First-principles data

DFT-r2SCAN run on Ba2AgB2S6 (space group C2/m) finished: average distance between Ba and its 14 nearest neighbours = 3.513 Å